First-principles data

## amorphous In-Ga-Zn oxide (In:Ga:Zn = 1:3:6), In atom (bonded to 4 O; 3.60 Å from the defect) at an O vacancy with one H 3.6 Å away (charge -1; as H on metal; the missing O was bonded to 4 Zn; the metals nearest to the vacant site are Zn at 1.6 Å, In at 1.6 Å, Zn at 1.9 Å, Zn at 3.3 Å and Zn at 3.5 Å)
LAK on r2SCAN geometries results
remark: such values missed their lab check, which had only other elements; a learned potential made the glass; metals trap two of the electrons, and in HSE06 such forms are almost never as stable as charge +1; the sign means little, as η is near 1
¹¹⁵In quadrupole coupling C_Q (eQV_zz/h): 249 MHz

## β-Si₃N₄(0001) surface terminated with 6.0 NH₂ and 6.0 NH per nm², band of the N-H stretch of weakly hydrogen-bonded NH bonded to two Si (one mode per cell) at the reacting site after the step N-H* + MoCl5 → N-MoCl4* + HCl, cell area 1.5 nm²
rev-vdW-DF2 results
remark: not checked against measurements; other bonds also changed, which the equation doesn't show; the product may have lower forms
IR intensity per cell from the dynamic dipole normal to the surface: 22 km/mol

## amorphous In-Ga-Zn oxide (In:Ga:Zn = 2:1:3), Zn atom (bonded to 4 O; 3.14 Å from the defect) at an O vacancy holding one H (charge +1; as H on metal; the missing O was bonded to 1 Ga and 3 Zn; nearest metals Zn at 1.8 Å, Zn at 2.0 Å, Zn at 2.3 Å, Ga at 2.9 Å and Zn at 3.4 Å)
DFT (r2SCAN) results
remark: not checked against measurements; a learned potential made the glass; without the cell's charged background, about 0.2 eV higher per unit of positive charge; with the core hole its sign may differ
initial-state contribution to the Zn 1s binding energy shift from the average over Zn atoms in the defect-free film: -0.14 eV
change in the atom's initial-state Zn 1s binding energy on introducing the defect: 0.09 eV

## w-AlN, Hᵢ-Zn_Al associate, net spin moment: 1 μB for charge -1, 0 μB for charge -2
DFT (r2SCAN) results
remark: one charge is never the lowest (negative U); the pair isn't bound at some charges; such energies were too low in their lab check
vertical emission energy for radiative electron capture at charge state -1: 1.12 eV
optical ionization energy (vertical) for electron detrapping from charge -2: 3.66 eV
Eem for hole capture at q = -2 (vertical, if radiative): 1.25 eV
Franck-Condon photoionization energy for hole release from charge -1: 3.79 eV